First-principles data

α-quartz silica (space group P3$_{2}$21), ($\mathrm{Cu_{i}}$ + $\mathrm{Sn_{Si}}$) complex, charge +2, spin 1/2, about C1 symmetry, nucleus: O with 2 Si at 1.68 Å and 1 Cu at 1.91 Å, 1.91 Å from the atom with the most spin / HSE / isotropic hyperfine parameter a for ¹⁷O: -29.8 MHz / A$_{dip}$(¹⁷O) (A∥ = A$_{iso}$ + 2A_dip): -9.40 MHz / quadrupolar coupling constant χ of oxygen-17: 5.28 MHz / asymmetry of the EFG tensor: 0.52 / Voronoi spin population of the atom: 0.047 electrons / integrated s spin density inside the atomic PAW sphere: 0.004 electrons
monoclinic zirconia, ($\mathrm{Y_{Zr}}$ + $\mathrm{N_{O}}$) complex, charge +3, spin 1/2, on the O site with 3 Zr at a mean 2.09 Å, about C1 symmetry, nucleus: Zr with 7 O at 2.02 to 2.35 Å, 3.15 Å from the atom with the most spin / HSE (remark: the isotropic part is numerically unsure by about 3 MHz; the isotropic part lacks core polarization) / ⁹¹Zr principal hyperfine coupling constant of smallest magnitude: -11.8 MHz / ⁹¹Zr principal hyperfine coupling constant of intermediate magnitude: -12.1 MHz / largest-magnitude principal value of the ⁹¹Zr hyperfine tensor: -18.6 MHz
molybdenum (space group Im-3m), ordered substitutional alloy with Sn occupying 1/16 of the Mo sites, neutral Mo15Sn cell of symmetry Pm-3m, in tension along [100], other stresses relaxed / r²SCAN / strain energy at 1% tensile strain: 1.6 meV/atom / strain energy at 2.5% tensile strain: 9.7 meV/atom / strain energy at 5% tensile strain: 36.8 meV/atom / strain energy at 7.5% tensile strain: 77.3 meV/atom / strain energy at 10% tensile strain: 127.3 meV/atom / strain energy at 12.5% tensile strain: 182.2 meV/atom
Ru(CH2CHCHCH2)(PhEt) adsorbed on Ru(0001) precovered with 7.5 NH per nm², 1.59 nm² cell, PhEt: ethylbenzene / rev-vdW-DF2 (remark: an adsorbate's ring lies on the surface, and has nearly left its metal; the layer has a lower arrangement that the search missed) / nearest surface Ru distance from adsorbate H: 2.01 Å